Zn₃S₂Te (P3m1, trigonal), (11-20)-oriented surface, 7.9 Å film; DFT-PBEsol; EA 3.60 eV
LaRuSbO₆ (P312, trigonal), Fe incorporated on the Ru sublattice (Fe_Ru), 1 in 6; DFT (r2SCAN); substitution energy -1.58 eV
Ir₆Al₂B (Fm-3m, cubic); DFT (r2SCAN); volume per atom 13.5 A^3/atom
BaMo₂O₆ (P-31m, trigonal); DFT (r2SCAN); spin polarisation near the Fermi level 95.35 %; largest on-site spin moment 0.998 Bohr magnetons
Fe₅Co₃NiPd (Cm, monoclinic); MACE-MPA-0 (machine-learned potential); formation enthalpy 0.02 eV per atom
SnS (P21/m), neutral S vacancy, 32-atom cell, Sn-rich; hybrid DFT (HSE06) (remark: doubtful: it includes the strain energy of another functional's geometry); formation enthalpy 1.21 eV
NbTe₅ (Cmcm, orthorhombic), freestanding sheet, 2 layers; DFT (LDA); calculated energy gap 0.00 eV
dreyerite (BiVO₄), Nb incorporated on the vanadium sublattice (Nb_V), 1 in 6; hybrid DFT (HSE06); calculated widest gap in the density of states around EF 3.468 eV; calculated gap between the highest occupied and lowest unoccupied levels 3.468 eV
Au₂InSn₃ (P-6m2, hexagonal), Hg incorporated on the Au sublattice (Hg_Au) (next to 1 Au, 1 In and 6 Sn), 1 in 12; DFT-PBEsol; density of electronic states g(E) within roughly 0.4 eV on either side of the Fermi level 0.436 states/eV per atom
fcc Ag; BLYP (remark: doubtful); density of electronic states g(E) within roughly 0.4 eV on either side of the Fermi level 0.294 states/eV per atom
Ta₄AlC₃ (P6₃/mmc, hexagonal); optB86b-vdW; density of electronic states g(E) within roughly 0.4 eV on either side of the Fermi level 0.319 states/eV per atom
TiPd₂Sn (I4/mmm, tetragonal), (100)-oriented surface, 4.3 Å film; DFT (r2SCAN); workfunction 4.38 eV